crystal & symmetry & case & theory & remark & result \\
\hline
orthorhombic Hf0.5Zr0.5O2(100) on amorphous SiO2 & - & Hf atom (bonded to 6 O at 2.05 to 2.10 Å; 2.3 Å from the defect's centre; 4.2 Å into the orthorhombic Hf0.5Zr0.5O2 from the interface) at an O vacancy (charge +2; 3.0 Å into the orthorhombic Hf0.5Zr0.5O2 from the interface) in a stack & PBEsol ΔSCF on HSE06 geometries & atoms' shifts narrowly missed their lab check; one small model of the interface; the alloy is an ordered stand-in; the frozen core made Hf's shifts 21% too large in test molecules & core-level Hf 4f binding-energy shift (relative to the mean line inside the orthorhombic Hf0.5Zr0.5O2 without the defect) 0.23 eV; initial-state part of the Hf 4f shift (relative to the mean line inside the orthorhombic Hf0.5Zr0.5O2 without the defect) 0.22 eV; final-state (screening) part of the Hf 4f shift (relative to the mean line inside the orthorhombic Hf0.5Zr0.5O2 without the defect) 0.01 eV \\
BH$_2$F on Mo(321) & - & - & detailed balance with unit sticking on RPBE//rev-vdW-DF2 & the same calculation in rev-vdW-DF2 missed its lab check on binding energies & log10 of the desorption rate constant in s⁻¹ (200 °C) 2.1; log10 of the desorption rate constant in s⁻¹ (300 °C) 4.6; log10 of the desorption rate constant in s⁻¹ (400 °C) 6.4 \\
amorphous Ga-Zn oxide (Ga:Zn = 5:1) & - & O atom (bonded to 2 Ga and 1 Zn; 3.07 Å from the defect) at an O vacancy holding one H (charge +1; as H on metal; the missing O was bonded to 3 Ga; nearest metals Ga at 2.0 Å, Ga at 2.4 Å, Ga at 2.5 Å, Ga at 3.1 Å and Zn at 3.5 Å) & r2SCAN meta-GGA & not checked against measurements; a learned potential made the glass; without the cell's charged background, about 0.2 eV higher per unit of positive charge; with the core hole its sign may differ & initial-state O 1s binding-energy shift (relative to its element's mean in the defect-free film) 0.22 eV; initial-state O 1s binding-energy shift (relative to the same atom without the defect) -0.08 eV \\
AlPd(201) surface & P2$_1$3 & outer planes as cut: Pd/Pd/Al/Al at depths of 0.0/0.2/0.4/0.7 Å & r²SCAN+rVV10//rev-vdW-DF2 & not checked against measurements & surface energy 2.20 J/m² \\
CoSi$_2$(110) slab with one Ge atom substituted at the Si site 3.8 Å below its Co/Si-terminated surface & - & - & RPBE on rescaled rev-vdW-DF2 geometries & the same calculation in rev-vdW-DF2 missed its lab check on pure metals & substitution energy (Ge taken from solid Ge, Si returned to solid Si) 0.72 eV \\
a-MoO$_3$ surface (4.1 OH nm⁻²) representing the native oxide of molybdenum & - & reaction Hacac → acac* + H* (by O-H scission; Hacac = acetylacetone (enol)), 1.46 nm² supercell & rev-vdW-DF2//r²SCAN+rVV10 & r2SCAN+rVV10 missed its lab check on barriers; one patch of a glass that a learned potential made & transition-state energy (relative to the separated reactants) -0.43 eV \\
elementary step CH$_2$C* → CHC* + H* on the Si-terminated (011) surface of MnP-type RhSi (axes b < a < c) & - & - & r²SCAN+rVV10//rev-vdW-DF2 & the same calculation in rev-vdW-DF2 missed its lab check & activation barrier from the adsorbed reactant 1.17 eV \\
amorphous oxide with a metal composition of In:Ga:Zn = 1:1:2 & - & In atom (bonded to 4 O and 1 H; to 5 O without the defect; 2.30 Å from the defect) at an O vacancy holding one H (charge +1; as H on metal; the missing O was bonded to 2 In and 2 Zn; nearest metals Zn at 1.8 Å, In at 2.1 Å, In at 2.3 Å, Zn at 2.5 Å and In at 3.1 Å) & r2SCAN meta-GGA & not checked against measurements; a learned potential made the glass; without the cell's charged background, about 0.2 eV higher per unit of positive charge; with the core hole its sign may differ & initial-state In 1s binding-energy shift (relative to its element's mean in the defect-free film) 0.98 eV; initial-state In 1s binding-energy shift (relative to the same atom without the defect) 0.50 eV \\
corundum (aluminum oxide) & - & N–vacancy defect pair (N$_\text{O}$–Va$_\text{Al}$), charge -3, spin 1/2, about C1 symmetry, nucleus: Al with 1 N at 1.83 Å and 5 O at 1.86 to 1.99 Å, 1.83 Å from the atom with the most spin & PBEsol on HSE06 geometries & the isotropic part lacks core polarization & isotropic ²⁷Al hyperfine coupling a -31.7 MHz; axial ²⁷Al hyperfine coupling b (A∥ = a + 2b) 1.70 MHz \\
β-Si$_3$N$_4$(0001) slab terminated by 6.0 NH$_2$ and 6.0 NH per square nanometer of surface & - & surface N atom (bonded to Si, and to Mo of the adsorbate; accepting an H bond from N; level with the adsorbate-free surface's top heavy atom) beside the adsorbed product of the step N-MoCl4* + N2H4 → N-MoCl3(NHNH2)* + HCl (earlier: MoCl5 binds at N-H and loses Cl as HCl), surface coverage 0.67 nm⁻² & r²SCAN+rVV10 & the product may have lower forms & bond length N-Si 1.73 Å; bond length N-Mo (to the adsorbate) 1.76 Å; hydrogen-bond length from H to its acceptor (accepted from N) 1.75 Å \\
SiClF$_3$(ads) → SiClF$_2$(ads) + F(ads) on NiSi(111) with mixed Ni/Si termination & - & - & RPBE//rev-vdW-DF2 & the saddle is mainly another motion than the bond's breaking; the reactant is unbound in this method, so this means little & activation barrier from the adsorbed reactant 0.92 eV \\
wurtzite AlN with compensating vacancies on 2.08% of the cation sites and compensating vacancies on 2.08% of the N sites & - & stress-free, Al47N47 cell, single domain & HSE06 hybrid DFT & - & piezoelectric constant e33 1.56 C/m²; piezoelectric constant e31 -0.59 C/m²; piezoelectric constant e15 -0.30 C/m²; piezoelectric constant e31,f of a clamped film -1.07 C/m² \\
amorphous Ga2O3 & - & O atom (bonded to 3 Ga; 4.00 Å from the defect) at an O vacancy holding one H (charge -1; as H on metal; the missing O was bonded to 3 Ga; nearest metals Ga at 1.6 Å, Ga at 1.9 Å, Ga at 2.4 Å, Ga at 3.2 Å and Ga at 3.5 Å) & r2SCAN meta-GGA & not checked against measurements; a learned potential made the glass; metals trap two of the electrons, and in HSE06 such forms are almost never as stable as charge +1; without the cell's charged background, about 0.2 eV higher per unit of positive charge; with the core hole its sign may differ & initial-state O 1s binding-energy shift (relative to its element's mean in the defect-free film) 0.02 eV; initial-state O 1s binding-energy shift (relative to the same atom without the defect) -0.21 eV \\
amorphous In-Zn oxide (In:Zn = 1:3) & - & O atom (neighbours Zn at 1.93 Å (which has 4 O), Zn at 1.98 Å (4 O), Zn at 2.05 Å (4 O), In at 2.22 Å (6 O); 2.14 Å from the defect) at an O vacancy (charge +2; the missing O was bonded to 3 In and 1 Zn; nearest metals Zn at 1.7 Å, In at 2.6 Å, In at 2.7 Å, In at 2.8 Å and Zn at 3.2 Å), 1 eV broadening, energy scale calibrated to ZnO's measured peak & LAK with a full core hole on r²SCAN geometries & such values missed their lab check; a learned potential made the glass; includes a lasting rearrangement of the glass & onset of the O K-edge absorption (where the cross-section reaches 0.25 Mb) 531.51 eV; centroid of the O K-edge absorption (over 528 to 548 eV) 538.65 eV; peak energy of the O K-edge absorption (1st of 2 peaks) 534.0 eV; peak energy of the O K-edge absorption (2nd of 2 peaks) 541.7 eV \\
Σ9 (110) twist grain boundary in bcc Ta & - & - & RPBE & not checked against measurements; the cut leaves faces that lie above the crystal's plain ones & work of separation 4.21 J/m² \\
reaction Ir(EtCp)(cod)* → Ir(cyclo[C(CHCH3)CHCHCHCH])(cod)* + H* on Ir(111) precovered with 1.2 (EtCp) per nm² & - & 1.61 nm² cell, cod: 1,5-cyclooctadiene & harmonic transition-state theory on rev-vdW-DF2 & this method missed its lab check on clean surfaces' barriers; the barrier may be too high, as the path starts above the reactants' lowest state; may be too fast, as any rise to the separated fragments isn't counted & log10 of the forward rate constant in s⁻¹ (200 °C) 4.0; log10 of the forward rate constant in s⁻¹ (300 °C) 5.4; log10 of the forward rate constant in s⁻¹ (400 °C) 6.4 \\